rhombohedral LaIr₂PdAl₄(10-10) in R-3m, rhombohedral, 6.1 Å slab by r²SCAN+SOC => vacuum work function 3.43 eV
cubic InNiBi in F-43m, cubic, substitutional platinum on the nickel site (PtNi), 1/8 substitution by DFT-r2SCAN => ΔE_sub -0.88 eV